Simulation summary

| crystal | space group | system | theory | result |
|---|---|---|---|---|
| HfZrO4 | Pc | interstitial N, polar orthorhombic phase, Hf and Zr in alternate (001) planes, charge +1, C1 symmetry | r²SCAN | shortest N–O bond length at the defect 1.403 Å; net spin magnetic moment 0 μB |
| monoclinic HfO₂ | #14 | Sn_Hf–Nᵢ pair, defect charge -1, O site with CN = 3, C1 point symmetry | HSE06 at r2SCAN's lattice | length of the defect's N-O bond 1.430 Å |